With r2SCAN+rVV10, we obtain for the reaction H2O → OH* + H* (dissociative adsorption) on bare TiN(100) (1.16 nm² cell) (remark: its electronic state is in doubt) a d(H–O) at the TS (bond cleaved) of 1.28 Å and a νi(TS), lower bound of 1113 1/cm.